compound & case & theory & remark & thermochemical threshold energy at 0 K [eV] \\
\hline
gas-phase dissociative electron attachment e⁻ + Ta(OMe)2 → Ta(OMe) + OCH3⁻ & - & r2SCAN-D4//ωB97X-D3(BJ) & not checked against measurements; a ground state's spin is unsure & 4.15 \\
gas-phase ion-pair formation e⁻ + AuMe(PMe3) → Au(PMe3)⁺ + CH3⁻ + e⁻ & - & ωB97M-V//ωB97X-D3(BJ) & not checked against measurements & 8.75 \\
gas-phase negative ion formation via e⁻ + SeH(CF₃) → Se(CF₃) + H⁻ & - & CCSD(T)//ωB97X-D3(BJ) & not checked against measurements & 2.58 \\
the gas-phase ion-pair formation e⁻ + FeCp(SiH3)(CO)2 → FeCp(SiH3)(CO)⁻ + CO⁺ + e⁻ & - & PBE0-D3(BJ)//ωB97X-D3(BJ) & not checked against measurements; the double hybrid and the other functionals disagree & 14.31 \\
gas-phase dissociative electron attachment e⁻ + BMe2(OMe) → BMe2 + OCH3⁻ & - & CCSD(T)//ωB97X-D3(BJ) & not checked against measurements & 4.36 \\
I⁻ + Mn(CO)₂⁺ ion-pair channel of gas-phase MnI(CO)₂ under electron impact & - & ωB97M-V//ωB97X-D3(BJ) & not checked against measurements & 6.47 \\
GaHI⁻ + H dissociation channel of electron attachment to an isolated GaH₂I molecule & - & PBE0-D3(BJ)//ωB97X-D3(BJ) & not checked against measurements & 1.00 \\
H⁻ + TiF₂⁺ ion-pair channel of gas-phase TiHF₂ under electron impact & - & PBE0-D3(BJ)//ωB97X-D3(BJ) & not checked against measurements & 9.96 \\
gas-phase dipolar dissociation e⁻ + W(CO)₄(PH₃) → W(CO)₃(PH₃)⁻ + CO⁺ + e⁻ & - & ωB97M-V//ωB97X-D3(BJ) & not checked against measurements & 14.65 \\
Ge⁻ + Cl channel of DEA to gaseous GeCl & - & PBE0-D3(BJ)//ωB97X-D3(BJ) & not checked against measurements & 2.78 \\
the gas-phase dissociative electron attachment e⁻ + YCl2(OEt) → YCl2⁻ + OEt & - & ωB97M-V//ωB97X-D3(BJ) & not checked against measurements; a structure keeps a stray imaginary mode & 3.45 \\
gas-phase negative ion formation via e⁻ + AsO(OH) → As(OH) + O⁻ & - & r2SCAN-D4//ωB97X-D3(BJ) & not checked against measurements & 4.12 \\
gas-phase dissociative ionization e⁻ + 1,3-C4H6 → CH2CHCCH2 + H⁺ + 2 e⁻ & parent molecule: 1,3-butadiene & CCSD(T)//ωB97X-D3(BJ) & - & 17.91 \\
the gas-phase dissociative electron attachment e⁻ + InCl2(dmp) → InCl2 + dmp⁻ & dmp: 3-dimethylaminopropyl & PBE0-D3(BJ)//ωB97X-D3(BJ) & not checked against measurements & 3.50 \\
the gas-phase ion-pair formation e⁻ + InMe2(CF3) → InMe2⁺ + CF3⁻ + e⁻ & - & ωB97M-V//ωB97X-D3(BJ) & not checked against measurements & 6.88 \\
dissociative ionization of gas-phase IrO₂Br₂ by electron impact to give IrOBr₂⁺ + O + 2e⁻ & - & ωB97M-V//ωB97X-D3(BJ) & not checked against measurements & 12.50 \\
gas-phase dissociative ionization e⁻ + InMe(OH)2 → In(OH)2⁺ + CH3 + 2 e⁻ & - & PBE0-D3(BJ)//ωB97X-D3(BJ) & not checked against measurements & 10.26 \\
the gas-phase dissociative electron attachment e⁻ + SiF → Si⁻ + F & - & r2SCAN-D4//ωB97X-D3(BJ) & not checked against measurements & 4.52 \\
gas-phase ion-pair formation e⁻ + Si(SiMe3)Cl3 → SiCl3⁻ + SiMe3⁺ + e⁻ & - & ωB97M-V//ωB97X-D3(BJ) & not checked against measurements & 6.69 \\
the gas-phase dissociative ionization e⁻ + RhOI2 → RhOI⁺ + I + 2 e⁻ & - & ωB97M-V//ωB97X-D3(BJ) & not checked against measurements; unsure, as CCSD(T) disagrees; includes a large, rough spin-orbit shift; a ground state's spin is unsure & 10.77 \\
gas-phase dissociative ionization e⁻ + RhCp(CO)(PH3) → RhCp(CO)⁺ + PH3 + 2 e⁻ & - & ωB97M-V//ωB97X-D3(BJ) & not checked against measurements & 8.64 \\
gas-phase dissociative ionization e⁻ + SiCl2(py) → SiCl(py) + Cl⁺ + 2 e⁻ & py: pyridine & r2SCAN-D4//ωB97X-D3(BJ) & not checked against measurements & 16.92 \\
the gas-phase dissociative ionization e⁻ + SiHClBr2 → SiHBr2⁺ + Cl + 2 e⁻ & - & r2SCAN-D4//ωB97X-D3(BJ) & not checked against measurements & 12.24 \\
the gas-phase dissociative ionization e⁻ + POI → PO + I⁺ + 2 e⁻ & - & ωB97M-V//ωB97X-D3(BJ) & not checked against measurements & 12.58 \\
the gas-phase dissociative ionization e⁻ + CF3CF2CHF2 → CHF2CF2 + CF3⁺ + 2 e⁻ & parent molecule: 1,1,1,2,2,3,3-heptafluoropropane & PBE0-D3(BJ)//ωB97X-D3(BJ) & - & 12.81 \\
Pd⁺ production in the gas phase through e⁻ + PdI → Pd⁺ + I + 2e⁻ & - & PBE0-D3(BJ)//ωB97X-D3(BJ) & not checked against measurements; includes a large, rough spin-orbit shift & 10.48 \\
the gas-phase dissociative ionization e⁻ + B(NCO)3 → B(NCO)2 + NCO⁺ + 2 e⁻ & - & PBE0-D3(BJ)//ωB97X-D3(BJ) & not checked against measurements & 17.26 \\
gas-phase ion-pair formation e⁻ + PH2Et → PHEt⁺ (rearranged) + H⁻ + e⁻ & - & ωB97M-V//ωB97X-D3(BJ) & not checked against measurements & 10.52 \\
the gas-phase ion-pair formation e⁻ + GeCl3(dmp) → GeCl3⁻ + dmp⁺ (rearranged) + e⁻ & dmp: 3-dimethylaminopropyl & B2GP-PLYP-D3(BJ)//ωB97X-D3(BJ) & not checked against measurements & 4.55 \\
gas-phase dissociative electron attachment e⁻ + RuEt(CO)2 → Ru(CO)2 + C2H5⁻ & - & r2SCAN-D4//ωB97X-D3(BJ) & not checked against measurements & 2.89 \\
the gas-phase ion-pair formation e⁻ + MoCp(CO) → MoCp⁻ + CO⁺ + e⁻ & - & CCSD(T)//ωB97X-D3(BJ) & not checked against measurements; some of this molecule's thresholds have a large triples correction; a ground state's spin is unsure & 15.15 \\
gas-phase dissociative electron attachment e⁻ + InMe(OMe)2 → InMe(OMe)⁻ + OCH3 & - & B2GP-PLYP-D3(BJ)//ωB97X-D3(BJ) & not checked against measurements & 1.38 \\